DFT results

formula & space group & functional & result \\
\hline
Zr4Ga2Se3S5 & Cm & DFT (PBEsol) & average distance from Se to its 4 nearest neighbors 2.749 Å; average distance from S to its 4 nearest neighbors 2.655 Å \\
Cu3SbTeSe3 & Cm & DFT (PBEsol) & average distance from Se to its 4 nearest neighbors 2.446 Å; average distance from Te to its 4 nearest neighbors 2.601 Å \\